First-principles data

At the DFT (r2SCAN) level, the (111) surface of Mg4Ag5Cd in P4/mmm shows a workfunction of 4.1 eV.

At the r²SCAN+rVV10 level, Y2Ge2O7 in P21/m shows a formation energy per atom of -2.9 eV per atom.

At the r²SCAN+rVV10 level, Cd₃Hg₈S₄TaTe₈ in Cm, no. 8 shows a formation energy per atom of -0.2 eV per atom.

At the DFT (r2SCAN) level, Pd3Te2 in Cmcm shows a compression modulus of 115 GPa.

At the DFT (r2SCAN) level, a (001)-oriented surface of α-GeN₂Sr₂ shows an ionisation energy of 2.8 eV.

At the r²SCAN+U+rVV10, without spin-orbit coupling, at 300 K level, wolframite-type MnMoO₄ shows an electron density-of-states effective mass of 3.74 mₑ and a hole DOS mass of 9.10 mₑ.

At the r²SCAN+rVV10 level, Mg2CdSe3 in Cc shows a rigidity modulus of 16 GPa and a Young modulus of 44 GPa.

At the r²SCAN+rVV10 level, CuBi in Pmma shows a formation energy per atom of 0.1 eV per atom.

According to DFT (r2SCAN), Li2CuZn2 in R-3m has a compression modulus of 62 GPa.

At the RPBE level, chalcopyrite Ga₀.₅Al₀.₅As shows a hydrogen adsorption energy calculated with the RPBE functional of 0.76 eV.

At the DFT (r2SCAN) level, a (112)-oriented surface of HfMg₃Rh₄ in P4/mmm, no. 123 shows a workfunction of 4.2 eV.

At the r²SCAN+U level, BaO₉V₄ in P2/c, no. 13 shows a crystal density of 4.79 g/cm^3 and a signed distance to the hull of all other phases (positive above) of 7 meV/atom.

At the DFT (PBEsol) level, a (221)-oriented surface of Ge₂Nb₃ in P4/mbm, no. 127 shows a surface energy γ of 1.9 J/m2.

According to DFT (r2SCAN), FeRb₃S₃ in Cmce, no. 64 has a magnetic moment of 0.0 Bohr magnetons per atom.

At the hybrid DFT (HSE06) level, Ca₃Ga₂O₁₂Si₃ in Ia3̄d, no. 230 shows a formation energy per atom of -2.8 eV per atom.

At the DFT (r2SCAN) level, P at an interstitial site (Pᵢ) in Ca₅Ni₂Sb in I4/mcm, no. 140 (remark: with one Ni atom pushed out of its site, with the framework broken) shows a binding energy of a single interstitial P atom of 3.08 eV.

At the DFT (r2SCAN) level, a (001)-oriented surface of Bi₅O₁₂Ru₂ in C2/m, no. 12 (remark: may be polar) shows a surface energy γ of 0.4 J/m2.

According to RPBE, Cu₃Ga₂Sr in Cmcm, no. 63 has a nitrogen adsorption energy calculated with the RPBE functional of 0.51 eV.

At the DFT (r2SCAN) level, a (110)-oriented surface of chalcopyrite GeSb₂Zn shows an ionisation energy of 4.7 eV.

According to r²SCAN+rVV10, In₄P₄SZn in R3m, no. 160 has a flatness of the equilibrium crystal habit of 1 and a mean surface energy of the equilibrium morphology of 0.79 J/m2.

According to DFT (r2SCAN), Al₃CuSc₂ in R3̄m, no. 166 has a minimum site-exchange energy of two unlike atoms of 0.19 eV.

According to DFT (r2SCAN), AsTe₅Zr₄ in R3̄m, no. 166 has a compression modulus of 28 GPa.

At the r²SCAN+rVV10 level, a (100)-oriented surface of Bi₃InSe₈Sn₂ in C2/m, no. 12 shows a surface energy γ of 0.4 J/m2.

According to DFT (r2SCAN), C at an interstitial site (Cᵢ) in Ge₃Pt₂ in Pnma, no. 62 has a binding energy of a single interstitial C atom of -2.89 eV, a relaxation volume Ω_rel of an interstitial carbon atom of 7.7 Å^3 and a change in total magnetic moment of the cell on adding one C atom of 0.00 μ_B.

At the DFT (r2SCAN) level, HfSeSn in P4/nmm, no. 129 shows a compression modulus of 104 GPa.

At the DFT (r2SCAN) level, a (151)-oriented surface of AlGeTi in Cmcm, no. 63 shows a workfunction of 4.0 eV.

At the the study of a defect (r²SCAN, against HSE06's band edges) level, N at an interstitial site (Nᵢ) in CdCu₂SSe₃Sn in Cm, no. 8 shows a mid-gap defect formation energy in the most favourable chemical-potential limit of 3.80 eV and an interstitial E_f at EF = Eg/2 (elemental chemical potential) of 2.77 eV.

According to DFT (r2SCAN), InKO₂ in R3̄m, no. 166 has a formation energy per atom of -1.8 eV per atom.

According to r²SCAN+rVV10, GeNbSe₆ in C2/m, no. 12 has a formation energy per atom of -0.4 eV per atom.

According to DFT (r2SCAN), N₃NbSc₂ in P3̄m1, no. 164 has a compression modulus of 251 GPa.

At the DFT (r2SCAN) level, a (101̄1)-oriented surface of I₆O₁₈PtRb₂ in R3̄, no. 148 shows an energy of adsorption of H₂O at a metal or metalloid ion site of -0.78 eV, an energy of adsorption of CO at a metal or metalloid ion site of -0.18 eV and an adsorption energy difference (CO minus H₂O) at a metal or metalloid cation site of 0.60 eV.

According to DFT (r2SCAN), Cu₇Si in Fm3̄m, no. 225 has an average energy of a set of vacancies of 0.75 eV.